Computed values

SCAN gives the (1 0 0) surface plane of MgZnO2 in Pmn2_1 (9.8 Å film) a VBM depth below vacuum of 5.98 eV.
PBE predicts that the (0001) surface of hexagonal diamond Si in P63/mmc (19.1 Å film, hydrogen-capped) has a conduction band minimum below the vacuum level of 3.88 eV.
SevenNet-l3i5 (machine-learned potential) gives PdNiSi2 in Pmn21 an average volume per atom of 13.7 A^3/atom.
PBE gives a 2D sheet of MgSnIBr5 (remark: doubtful: the cell and its end members may not have kept one structure) a ΔE_mix vs. isostructural 2D MgSnBr6 and 2D MgSnI6 of 1.918 meV atom⁻¹.